compound; system; method; remark; transition-state energy relative to the initial state, excluding zero-point energy [eV]
inward migration of F at the Si-terminated h-MoSi₂(101̄1) surface; F areal density 1.4 nm⁻², from the energetically preferred site in the top 2.15 Å to that 2.15–4.3 Å below the surface; BEEF-vdW on rescaled rev-vdW-DF2 geometries; "not checked against measurements; the saddle leads to a state with a displaced host atom; not the effective barrier, as the route passes a lower minimum that would trap the atom"; 0.71